La–Al co-doped polar o-phase HfO$_2$ (Pca2_1) with La on 3.12% and Al on 3.12% of cation sites, compensated by vacancies on 1.56% of O sites, no applied stress, one quasirandom Hf$_{30}$LaAlO$_{63}$ supercell, lowest-energy route found for polarity inversion of 32 f.u., path unconstrained / DFT-r2SCAN (remark: not checked against measurements) / switching barrier: 33.7 meV per formula unit
wurtzite AlN with Ca on 16.7% of the cation sites and Si on 16.7% of the cation sites, stress-free, one quasi-random Al32Ca8Si8N48 cell, lowest unconstrained path found for polarization reversal in 48 formula units / DFT (LDA) (remark: not checked against measurements) / switching barrier: 65.8 meV per formula unit
Mn-doped polar orthorhombic ZrO$_2$ (Pca2₁) with Mn on 3.12% of cation sites and charge-compensating vacancies on 1.56% of O sites, no applied stress, Zr$_{31}$MnO$_{63}$ quasirandom supercell (one configuration), homogeneous reversal via polar-spacer layer interchange / DFT (LDA) (remark: not checked against measurements) / switching barrier: 39.9 meV per formula unit / energy of the reversed state relative to the start, with the dopants left in place: 19.7 meV per formula unit / spontaneous polarization (half the charge switched along c): 53.0 μC/cm²
layer-ordered wurtzite AlN with B on 16.7% of cation sites, filling one basal plane after the next adjacent one, homogeneous ferroelectric switching via the layered hexagonal (h-BN-like) state, Al$_{40}$B$_8$N$_{48}$ supercell, zero external stress / HSE06 on r2SCAN+rVV10 geometries (remark: not checked against measurements) / switching barrier: 366.2 meV per formula unit
wurtzite-structure AlN with 8.33% of its cation sites occupied by In, ε = -2% (biaxial), (0001) film, Al$_{44}$In$_4$N$_{48}$ SQS supercell, collective wurtzite-to-wurtzite inversion via the layered-hexagonal geometry / HSE06 on r2SCAN+rVV10 geometries (remark: not checked against measurements) / switching barrier: 634.0 meV per formula unit
Gd-doped polar orthorhombic Hf$_{0.5}$Zr$_{0.5}$O$_2$ (Pca2₁) with Gd on 6.25% of cation sites and charge-compensating vacancies on 1.56% of O sites, (001) film, ε$_{xx}$ = ε$_{yy}$ = -3%, single SQS cell (Hf$_{15}$Zr$_{15}$Gd$_2$O$_{63}$), lowest unconstrained switching pathway found, 32 f.u. switched / DFT-PBEsol (remark: not checked against measurements; the path passes a structure below both polar states) / switching barrier: 23.4 meV per formula unit
polar orthorhombic (Pca21) Hf0.5Zr0.5O2 with Lu on 12.5% of the cation sites and Ta on 12.5% of the cation sites, stress-free, one quasi-random Hf12Zr12Lu4Ta4O64 cell, uniform polarization reversal with the polar and spacer layers swapping roles / DFT-PBEsol (remark: not checked against measurements; another path to the same state is lower) / switching barrier: 75.8 meV per formula unit
Gd–Sc co-doped polar o-phase ZrO$_2$ (Pca2_1) with Gd on 3.12% and Sc on 3.12% of cation sites, compensated by vacancies on 1.56% of O sites, 0 GPa, one Zr$_{30}$GdScO$_{63}$ quasirandom supercell, spatially uniform +P to −P switching, cross-plane oxygen motion through Pbcm / DFT-PBEsol (remark: not checked against measurements) / switching barrier: 134.5 meV per formula unit / energy of the reversed state relative to the start, with the dopants left in place: 2.7 meV per formula unit / spontaneous polarization (half the charge switched along c): 66.1 μC/cm²
polar orthorhombic (Pca21) HfO$_2$ with Ti on 6.25% of the cation sites, Hf$_{30}$Ti$_2$O$_{64}$ SQS (one configuration), (001) film strained biaxially by -2%, collective polarization reversal with role reversal of polar and spacer layers / DFT (LDA) (remark: not checked against measurements) / switching barrier: 81.9 meV per formula unit / energy of the reversed state relative to the start, with the dopants left in place: 0.0 meV per formula unit / spontaneous polarization (half the charge switched along c): 63.6 μC/cm²
Sc,Nb-codoped polar orthorhombic HfO$_2$ (Pca2₁) with 6.25% Sc and 6.25% Nb on the cation sites, 0 GPa, one Hf$_{28}$Sc$_2$Nb$_2$O$_{64}$ quasirandom supercell, spatially uniform +P to −P switching, cross-plane oxygen motion through Pbcm / r2SCAN+rVV10 (remark: not checked against measurements) / switching barrier: 156.7 meV per formula unit / energy of the reversed state relative to the start, with the dopants left in place: 1.1 meV per formula unit / spontaneous polarization (half the charge switched along c): 68.1 μC/cm²
La–Gd co-doped polar o-phase ZrO$_2$ (Pca2_1) with La on 3.12% and Gd on 3.12% of cation sites, compensated by vacancies on 1.56% of O sites, zero stress, single Zr$_{30}$LaGdO$_{63}$ SQS, homogeneous polarization switching via the tetragonal phase / HSE06 on r2SCAN+rVV10 geometries (remark: not checked against measurements) / switching barrier: 33.4 meV per formula unit
wurtzite-structure GaN with 16.7% of its cation sites occupied by Y, ε = +3% (biaxial), (0001) film, Ga$_{40}$Y$_8$N$_{48}$ SQS supercell, collective wurtzite-to-wurtzite inversion via the layered-hexagonal geometry / r2SCAN+rVV10 (remark: not checked against measurements) / switching barrier: 321.4 meV per formula unit / energy of the reversed state relative to the start, with the dopants left in place: 0.2 meV per formula unit
wurtzite-structure AlN containing 4.17 at.% magnesium and 4.17 at.% hafnium relative to total cations, zero stress, single Al$_{44}$Mg$_2$Hf$_2$N$_{48}$ SQS, homogeneous polarization switching via the nonpolar h-BN-like phase / HSE06 on r2SCAN+rVV10 geometries (remark: not checked against measurements) / switching barrier: 186.3 meV per formula unit
Y-doped polar orthorhombic ZrO$_2$ (Pca2₁) with Y on 6.25% of cation sites and charge-compensating vacancies on 1.56% of O sites, Zr$_{30}$Y$_2$O$_{63}$ SQS (one configuration), (111) film strained biaxially by +2%, collective polarization reversal with role reversal of polar and spacer layers / DFT-r2SCAN (remark: not checked against measurements) / switching barrier: 14.0 meV per formula unit / energy of the reversed state relative to the start, with the dopants left in place: 8.2 meV per formula unit / spontaneous polarization (half the charge switched along c): 37.9 μC/cm²
wurtzite GaN with Zn on 8.33% of the cation sites and Nb on 4.17% of the cation sites, stress-free, one quasi-random Ga42Zn4Nb2N48 cell, uniform polarization reversal through the layered hexagonal structure / DFT (LDA) (remark: not checked against measurements) / switching barrier: 407.2 meV per formula unit / energy of the reversed state relative to the start, with the dopants left in place: 2.5 meV per formula unit / spontaneous polarization (half the charge switched along c): 134.6 μC/cm²
wurtzite Al0.75Sc0.25N with Y on 8.33% of the cation sites, (0001) film at +2% biaxial strain, one quasi-random Al32Sc12Y4N48 cell, uniform polarization reversal through the layered hexagonal structure / r2SCAN+rVV10 (remark: not checked against measurements) / switching barrier: 159.5 meV per formula unit / energy of the reversed state relative to the start, with the dopants left in place: 13.6 meV per formula unit